r2SCAN-D4/SMD//B3LYP-D4 predicts that the aqueous cleavage of the Si-Si bond of SiH2(OH)-SiH2OH (a cluster model of silicon) by water (3 further explicit waters, in pure water, an alternative to the lowest path found, associative path) (remark: this method missed its lab check) has a maximum Gibbs energy rise from the reactants or any minimum to a later transition state at 25 °C of 106.7 kJ mol⁻¹.

PBE0-D3(BJ)/SMD//B3LYP-D4 gives the aqueous cleavage of the Si-N bond of Si(NH2)2F-NH2 (a cluster model of silicon nitride) by H3PO4 (3 further explicit waters, etchant at 1 mol/L, associative path) (remark: this method missed its lab check; ωB97M-V's Si-N barriers are far below those from measured etch rates) a maximum Gibbs energy rise from the reactants or any minimum to a later transition state at 25 °C of 45.8 kJ mol⁻¹ and a log₁₀(k_TST/s⁻¹) per bond (25 °C, [etchant] = 1 M) of 4.8.

LC-ωPBE-D3(BJ)/SMD//B3LYP-D4 predicts that the aqueous cleavage of the Si-O bond of Si(OSiH3)2(SiH3)-OSiH3 (a cluster model of silicon's native oxide) by water (associative mechanism, in pure water, 3 extra water molecules treated explicitly) (remark: this method missed its lab check) has a maximum Gibbs energy rise from the reactants or any minimum to a later transition state at 25 °C of 94.5 kJ mol⁻¹ and a log10 of the Eyring rate constant per bond (s⁻¹) in pure water at 25 °C of -3.8.

ωB97M-V/C-PCM//B3LYP-D4 gives the aqueous oxidation of the Si-C bond of Si(OH)3-CH2SiH3 (a cluster model of SiC or SiCO) by H2O2 (3 more waters included explicitly, 1 mol dm⁻³ etchant, oxidation proceeds stepwise) (remark: this method missed its lab check) a maximum Gibbs energy rise from the reactants or any minimum to a later transition state at 25 °C of 166.0 kJ mol⁻¹ and a log₁₀(k_TST/s⁻¹) per bond (25 °C, [etchant] = 1 M) of -16.3.

ωB97M-V/SMD//B3LYP-D4 predicts that the Si–C cleavage reaction of Si(OH)3-C(SiH3)3 (a cluster modeling SiC or SiCO) with HF in water (microsolvated by 3 extra waters, 1 mol/L etchant, associative route) (remark: this method missed its lab check; rough, as its top isn't a saddle) has a maximum Gibbs energy rise from the reactants or any minimum to a later transition state at 25 °C of 108.6 kJ mol⁻¹, a log₁₀(k_TST/s⁻¹) per bond (25 °C, [etchant] = 1 M) of -6.2 and a log k_2 (Eyring, per bond, k_2 in M⁻¹ s⁻¹, 25 °C, infinite dilution) of -6.2.

ωB97M-V/C-PCM//B3LYP-D4 gives the reaction in which aqueous F⁻ cleaves the Ge-Cl bond of Ge(OH)3-Cl (microsolvated by 3 extra waters, 1 mol/L etchant, associative route) (remark: this method missed its lab check) a maximum Gibbs energy rise from the reactants or any minimum to a later transition state at 25 °C of 9.3 kJ mol⁻¹ and a log₁₀(k_TST/s⁻¹) per bond (25 °C, [etchant] = 1 M) of 11.2.

LC-ωPBE-D3(BJ)/SMD//B3LYP-D4 predicts that acid hydrolysis of the Si–N bond in the SiCN cluster model Si(NH2)3-NHCH3 by aqueous H3O⁺ (microsolvated by 3 extra waters, 1 mol/L etchant, associative route, not the most favorable path found) (remark: this method missed its lab check; ωB97M-V's Si-N barriers are far below those from measured etch rates) has a maximum Gibbs energy rise from the reactants or any minimum to a later transition state at 25 °C of 38.4 kJ mol⁻¹.

PBE0-D3(BJ)/SMD//B3LYP-D4 predicts that aqueous-phase Si–O bond scission in the SiO2 cluster model Si(OH)2F-OSiH3 by HO2⁻ without O–O cleavage in the anion (microsolvated by 3 extra waters, 1 mol/L etchant, associative route) (remark: this method missed its lab check) has a maximum Gibbs energy rise from the reactants or any minimum to a later transition state at 25 °C of 67.7 kJ mol⁻¹ and a log₁₀(k_TST/s⁻¹) per bond (25 °C, [etchant] = 1 M) of 0.9.

PBE0-D3(BJ)/SMD//B3LYP-D4 gives the aqueous cleavage of the B-O bond of [B(OH)2F-OSiH3]⁻ (a cluster model of borosilicate glass) by water (3 further explicit waters, in pure water, dissociative path) (remark: this method missed its lab check) a maximum Gibbs energy rise from the reactants or any minimum to a later transition state at 25 °C of 58.7 kJ mol⁻¹ and a log10 of the Eyring rate constant per bond (s⁻¹) in pure water at 25 °C of 2.5.

ωB97M-V/SMD//B3LYP-D4 gives the wet chemical oxidation of the Ga-P bond in GaP (cluster model Ga(OH)2(H2O)-PH2) by aqueous Cl2 (3 more waters included explicitly, 1 mol dm⁻³ etchant, oxidation proceeds stepwise) (remark: this method missed its lab check; rough, as its top isn't a saddle; the metal has fewer neighbors than in many solids, so may react far more easily than its film; the metal may hold too few waters; ωB97M-V's barriers on metals are below measured ones) a maximum Gibbs energy rise from the reactants or any minimum to a later transition state at 25 °C of 6.4 kJ mol⁻¹ and a log₁₀(k_TST/s⁻¹) per bond (25 °C, [etchant] = 1 M) of 11.7.

PBE0-D3(BJ)/SMD//B3LYP-D4 gives aqueous-phase H3PO4 attack cleaving the Si–O linkage of a SiF3-OB(OH)2 cluster representing borosilicate glass (microsolvated by 3 extra waters, 1 mol/L etchant, associative route) (remark: this method missed its lab check; rough, as its top isn't a saddle) a maximum Gibbs energy rise from the reactants or any minimum to a later transition state at 25 °C of 30.4 kJ mol⁻¹ and a log₁₀(k_TST/s⁻¹) per bond (25 °C, [etchant] = 1 M) of 7.5.

PBE0-D3(BJ)/SMD//B3LYP-D4 gives the aqueous cleavage of the Ge-O bond of Ge(GeH3)3-OH (a cluster model of germanium) by H2O2 (keeping its O-O bond) (microsolvated by 3 extra waters, 1 mol/L etchant, associative route) (remark: this method missed its lab check) a maximum Gibbs energy rise from the reactants or any minimum to a later transition state at 25 °C of 101.4 kJ mol⁻¹ and a log₁₀(k_TST/s⁻¹) per bond (25 °C, [etchant] = 1 M) of -5.0.

LC-ωPBE-D3(BJ)/SMD//B3LYP-D4 gives the aqueous cleavage of the Si-N bond of SiF3-NHSiH3 (a cluster model of silicon nitride) by water (helped by HF) (3 further explicit waters, etchant at 1 mol/L, associative path) (remark: this method missed its lab check; another path, with a much lower barrier, may be taken instead; rough, as its top isn't a saddle; ωB97M-V's Si-N barriers are far below those from measured etch rates) a maximum Gibbs energy rise from the reactants or any minimum to a later transition state at 25 °C of 30.8 kJ mol⁻¹ and a log₁₀(k_TST/s⁻¹) per bond (25 °C, [etchant] = 1 M) of 7.4.

ωB97M-V/SMD//B3LYP-D4 gives Si–O bond cleavage in Si(OSiH3)3-OH (SiO2 cluster model) by HF with H3PO4 in aqueous solution (3 additional explicit water molecules, 1 M preassociated etchant, associative pathway) (remark: this method missed its lab check) a maximum Gibbs energy rise from the reactants or any minimum to a later transition state at 25 °C of 54.5 kJ mol⁻¹ and a log10 of the Eyring rate constant per bond (s⁻¹) at 25 °C and 1 M preassociated etchant of 3.2.

ωB97M-V/C-PCM//B3LYP-D4 predicts that the aqueous cleavage of the Si-O bond of Si(C3H7)(OH)2-OSiH3 (a cluster model of a low-k film or a silane's monolayer) by water (associative mechanism, in pure water, 3 extra water molecules treated explicitly) (remark: this method missed its lab check) has a maximum Gibbs energy rise from the reactants or any minimum to a later transition state at 25 °C of 127.9 kJ mol⁻¹ and a log10 of the Eyring rate constant per bond (s⁻¹) in pure water at 25 °C of -9.6.

PBE0-D3(BJ)/SMD//B3LYP-D4 predicts that the aqueous cleavage of the Si-O bond of Si(OSi(OH)3)(OH)2-OSi(OH)3 (a cluster model of SiO2) by HF2⁻ (3 further explicit waters, etchant at 1 mol/L, an alternative to the lowest path found, associative path) (remark: this method missed its lab check) has a maximum Gibbs energy rise from the reactants or any minimum to a later transition state at 25 °C of 49.9 kJ mol⁻¹.